crystal & space group & theory & result \\
\hline
HfZr₅S₂Se₁₀ & P1, no. 1 & HSE06+D3 & mean distance from Hf to its 6 nearest neighbours 2.640 Å \\
MgHfZr3N5 & Cm & DFT-r2SCAN & mean distance from Hf to its 6 nearest neighbours 2.248 Å; mean distance from Zr to its 6 nearest neighbours 2.278 Å \\
Hf₃S₅Se & Cm, no. 8 & HSE06+D3 & mean distance from Hf to its 6 nearest neighbours 2.554 Å \\
TiHfZrTaSe₈ & Cm, no. 8 & r²SCAN+D3(BJ) & mean distance from Hf to its 6 nearest neighbours 2.644 Å; mean distance from Zr to its 6 nearest neighbours 2.672 Å \\
ordered Hf₀.₅Zr₀.₅Ni₂Cu₃ & Immm, no. 71 & DFT-r2SCAN & mean distance from Hf to its 6 nearest neighbours 2.716 Å \\
HfZr2SSe3Te2 & Cm & r²SCAN+D3(BJ) & mean distance from Hf to its 6 nearest neighbours 2.648 Å; mean distance from Zr to its 6 nearest neighbours 2.773 Å \\
Hf₂TiVTe₈ & C2/m, no. 12 & r²SCAN+D3(BJ) & mean distance from Hf to its 6 nearest neighbours 2.857 Å \\
HfZrTaTe₆ & Cm, no. 8 & r²SCAN+D3(BJ) & mean distance from Hf to its 6 nearest neighbours 2.866 Å; mean distance from Zr to its 6 nearest neighbours 2.890 Å \\
HfZrTiS₄Se₂ & Cm, no. 8 & HSE06+D3 & mean distance from Hf to its 6 nearest neighbours 2.563 Å; mean distance from Zr to its 6 nearest neighbours 2.606 Å \\
In₂MnHfTiS₆ & C2, no. 5 & DFT-r2SCAN & mean distance from Hf to its 6 nearest neighbours 2.534 Å; mean distance from Ti to its 6 nearest neighbours 2.460 Å \\
In4HfSn2O12 & P1 & DFT-r2SCAN & mean distance from Hf to its 6 nearest neighbours 2.124 Å \\
HfTi₂MoC₂N₂ & C2, no. 5 & DFT-r2SCAN & mean distance from Hf to its 6 nearest neighbours 2.203 Å \\